## freestanding Hf0.5Zr0.5O2 membrane with (001) faces and 6 cation layers, derived from the monoclinic P21/c polymorph, Hf and Zr in alternate planes, 2×1 cell, bare, doped with 2 N for O and 1 O vacancy per 53 Å² cell, dopants in the outermost cation layer at the face with the lower vacuum level before doping
r2SCAN+rVV10 results
remark: not checked against measurements; the k-mesh can miss a band edge
ionization energy of the face with the higher pre-doping vacuum level: 7.88 eV
vacuum level minus VBM at the face whose vacuum level was lower before doping: 6.82 eV
EA, face with the higher undoped vacuum level: 4.02 eV
EA on the side with the lower vacuum level before dopant incorporation: 2.95 eV
computed band gap (counting any surface states): 3.87 eV

## interstitial H in amorphous In-Ga-Zn-O with an In:Ga:Zn atomic ratio of 1:3:2, sample #3 (168 atoms), Fermi level at the CBM, relative to ½H2
HISS results
remark: a learned potential made the glass; the activation energy is too high, to judge by measurements
formation energy of the most stable site plus percolation barrier for migration, charge +1: 1.07 eV

## o-Hf0.5Zr0.5O2 layer with TiN(111) contacts on both sides and a surplus of 5.6 O atoms per nm², O atom (bonded to 2 Hf at 2.05 to 2.30 Å and 2 Zr at 2.10 to 2.46 Å; 2.5 Å from the defect's centre; 4.1 Å into the orthorhombic Hf0.5Zr0.5O2 from the electrode's outer plane that the polarization points away from) at an O vacancy (4.0 Å into the orthorhombic Hf0.5Zr0.5O2 from the electrode's outer plane that the polarization points away from) in a stack
r²SCAN results
remark: one small model of the interface; the oxide has a head-to-head domain wall
Bader atomic charge Q_B(O) in the electronic ground state: -1.39 e
number of electrons gained by the core-ionized atom in bands within ~1 eV of E_F: 0.00

## intergranular hafnium diffusion along the Σ3(111)[1-10] symmetrical tilt boundary in fcc copper
RPBE results
remark: the same calculation in r2SCAN missed its lab check
Hf_Cu–V_Cu pair migration barrier along [1-10]: 0.57 eV
Hf_Cu–V_Cu pair migration barrier along [11-2]: 0.57 eV

## hydroxylated bixbyite Y2O3(111), with 3.1 bridging OH per nm², after replacing 0.5 OH per nm² by Br, reaction OH(surface) + 1/2 Br2(g) → Br(surface) + 1/2 O2(g) + 1/2 H2(g), 1.94 nm² cell
rev-vdW-DF2//r2SCAN+rVV10 results
remark: not checked against measurements
average reaction energy from zero to this coverage: 0.88 eV

## 4H-SiC (P63mc), Al on Si's site next to a vacancy of C, on the hexagonal site of C and the quasi-cubic site of Si, net spin 1 μB at charge 0 and 0 μB at charge -1
DD-r2SCAN results
remark: the spin is unsure; a lower electronic state was found; such barriers missed their lab check, and real ones can be far lower
height of the crossing point above the initial-state minimum in the configuration coordinate diagram, electron capture at q = 0: 0.12 eV
Marcus electron-capture barrier, q = 0: 0.04 eV
classical hole capture barrier at charge -1 from the configuration coordinate diagram: 2.38 eV
hole capture barrier from Marcus theory (initial charge state -1): 2.05 eV

## amorphous In-Zn oxide (In:Zn = 2:1), In atom (bonded to 6 O; to 5 O without the defect; 3.87 Å from the defect) at interstitial H (charge -1; as H on metal; nearest metals In at 1.9 Å, In at 1.9 Å, In at 2.5 Å, In at 3.1 Å and In at 3.4 Å)
r²SCAN results
remark: such values missed their lab check, which had only other elements; a learned potential made the glass; the structure isn't a minimum in HSE06; usually not the lowest form at this charge; includes a lasting rearrangement of the glass
¹¹⁵In NMR quadrupolar coupling parameter C_Q: 232 MHz
electric field gradient asymmetry parameter: 0.18

## perovskite NaTaO3, (110) film at +2% biaxial strain, space group Pna21, pseudocubic axes a ≤ b, single domain at 0 K and fixed strain
GGA-PBEsol results
remark: the same calculation in r2SCAN+rVV10 missed its lab check; functionals disagree on how polar it is; the cell is polar, so this may be a frozen ferroelectric's response; the soft mode is very sensitive to the pseudopotentials
⟨ε_s⟩: 162
static dielectric constant perpendicular to the film: 128
ε_s along a: 169
b-axis static dielectric constant: 169
ε_c(0): 147